Calculated properties

Formula & Space group & System & Theory & Remark & Result \\
\hline
InSb-IV & Cmcm & Ni substituting for In (site 1 of 2), 1 in 12 & r²SCAN & doubtful: the cells may differ in a second way, such as a distortion that only some of them made, so their differences needn't come from the stated change & density of states within about 0.4 eV of the Fermi energy 0.379 states/eV per atom \\
tetragonal Y2Pt3CuGa4 & P-4m2, tetragonal & Y_{i}⁰ center, calculated in a cell of 30 atoms & HSE12s & - & density of states within about 0.4 eV of the Fermi energy 0.391 states/eV per atom \\
rhombohedral Ni3InSnSe2 & R-3m, rhombohedral & - & rev-vdW-DF2 & - & density of states within about 0.4 eV of the Fermi energy 0.575 states/eV per atom \\
Heusler TiCu2In & Fm-3m & neutral Cu-on-In antisite, 32-atom cell & GGA-PBEsol & - & density of states within about 0.4 eV of the Fermi energy 0.467 states/eV per atom \\
Ba2EuTaO6 & I4/m & F substituting for O (6-fold site), 1 in 18 & r²SCAN & doubtful: the run may have ended in a false, metastable or unconverged electronic or spin state & density of states within about 0.4 eV of the Fermi energy 0.322 states/eV per atom; largest on-site spin moment 6.248 Bohr magnetons \\
rhombohedral CaRuGa2 & R-3m, rhombohedral & - & r2SCAN+SOC & - & density of states within about 0.4 eV of the Fermi energy 0.459 states/eV per atom \\
monoclinic La3YPt8 & Cm, monoclinic & Ag_{Pt} center (site 1 of 4), on 1 of 24 sublattice sites & GGA-PBEsol & - & density of states within about 0.4 eV of the Fermi energy 0.497 states/eV per atom \\
monoclinic Hf2ZrC3 & C2/m, monoclinic & - & HSEsol & - & density of states within about 0.4 eV of the Fermi energy 0.105 states/eV per atom \\
tetragonal YPtCuGa2 & P4/nmm, tetragonal & - & r2SCAN+SOC & - & density of states within about 0.4 eV of the Fermi energy 0.480 states/eV per atom \\
orthorhombic W2ReO9 & Cmmm, orthorhombic & v_{O}⁰ center (site 1 of 4), calculated in a cell of 24 atoms & GGA-PBEsol & - & density of states within about 0.4 eV of the Fermi energy 0.258 states/eV per atom \\
HfW2C2 & R-3m & - & HSE & - & density of states within about 0.4 eV of the Fermi energy 0.352 states/eV per atom \\
cubic YB6 & Pm-3m, cubic & Pb_{Y} center, on 1 of 8 sublattice sites & r²SCAN & - & density of states within about 0.4 eV of the Fermi energy 0.120 states/eV per atom \\